DFT (r2SCAN) predicts that MgTaOs2 in P4/mmm has a density of states within about 0.4 eV of the Fermi energy of 0.614 states/eV per atom, a Hill shear modulus of 105.3 GPa, a VRH-averaged elastic modulus E of 270.8 GPa, an elastic constant C11 of 380.8 GPa, an elastic constant C12 of 166.3 GPa and an elastic constant C13 of 137.9 GPa. optB88-vdW predicts that Pt5S4Se5Te in P3m1 has a density of states within about 0.4 eV of the Fermi energy of 0.263 states/eV per atom. DFT (r2SCAN) predicts that the Pb_Al defect in Co2Cu2Al in R-3m (1 in 7) (remark: doubtful: the cells may be in different spin or electronic states, so their differences needn't come from the stated change) has a density of states within about 0.4 eV of the Fermi energy of 0.657 states/eV per atom and a net spin magnetization integrated over the cell of 20.25 μ_B. DFT (LDA) predicts that the Fe_Mo defect (next to 6 Mo, 4 Nb and 4 Ti) in Ti2NbMo3 in C2 (1 in 12) has a density of states within about 0.4 eV of the Fermi energy of 0.949 states/eV per atom. rev-vdW-DF2 predicts that the Mg_In defect in Zr6CoIn2 in P-62m (25% Mg) has a density of states within about 0.4 eV of the Fermi energy of 1.178 states/eV per atom. r²SCAN+SOC predicts that the Ag_Ni defect (site 1 of 4) in Ni2InSn in Pmm2 (1 in 12) (remark: doubtful: the average over energy may be far from the value at the Fermi level itself, and can even change the other way) has a density of states within about 0.4 eV of the Fermi energy of 0.485 states/eV per atom. AM05 gives RbBi2 in Fd-3m (remark: doubtful: the k-mesh, or the interpolation on it, may be too coarse) a density of states within about 0.4 eV of the Fermi energy of 0.354 states/eV per atom. DFT (r2SCAN) gives a neutral Ag vacancy (site 2 of 5) in Ag5Al7 in Pm (24-atom cell) a density of states within about 0.4 eV of the Fermi energy of 0.314 states/eV per atom. BEEF-vdW predicts that Zr4PtGa3 in Pmm2 has a density of states within about 0.4 eV of the Fermi energy of 0.762 states/eV per atom. HISS predicts that the V_Pt (q = 0) defect in Mo6PtGa in Pm-3 (32-atom cell) has a density of states within about 0.4 eV of the Fermi energy of 0.530 states/eV per atom. DFT (r2SCAN) predicts that the Au_i (q = 0) defect in Sr2Au3Zn4Al in P-4m2 (30-atom cell) has a density of states within about 0.4 eV of the Fermi energy of 0.410 states/eV per atom. hybrid DFT (HSE06) gives W7MoN8 in P2 a density of states within about 0.4 eV of the Fermi energy of 0.421 states/eV per atom. rVV10 predicts that HfTiTe6 in P1 has a density of states within about 0.4 eV of the Fermi energy of 0.384 states/eV per atom and a ΔE_mix vs. P21/m HfTe3 and P21/m TiTe3 of 4.461 meV per atom. DFT (PBEsol) gives the Cd_Pd defect (5-fold site) in Y2Pd3PtGe4 in C222 (1 in 9) a density of states within about 0.4 eV of the Fermi energy of 0.496 states/eV per atom. As measured, MnAlGe (P4/nmm) has an ordered moment of 1.7 μB (Cu2Sb type, for Mn, M(I) site). DFT (r2SCAN) predicts that Cu2Sb-type MnAlGe in P4/nmm has a density of states within about 0.4 eV of the Fermi energy of 0.344 states/eV per atom, a spin polarisation near the Fermi level of 32.51 % and a maximum local spin moment of 2.604 μ_B. DFT (r2SCAN) gives B20 PtAl in P213 (remark: doubtful) a density of states within about 0.4 eV of the Fermi energy of 0.186 states/eV per atom.